TaAu$_3$SeS$_3$ (R3m, rhombohedral); WC (remark: doubtful: it includes the strain energy of another functional's geometry); ΔE$_{mix}$ vs. P$\bar{4}$3m Au$_3$TaSe$_4$ and P$\bar{4}$3m Au$_3$TaS$_4$ -3.251 meV atom⁻¹